Computed values

We ran HSE06 on Mn2FeAl (space group F-43m) and found that its total magnetic moment per atom is 2.79 μ_B/atom.
When ordered Ba0.5Ca0.5Si2 (space group No. 164) is calculated with PET-OMat-S (machine-learned potential), the E_form is -0.34 eV/atom.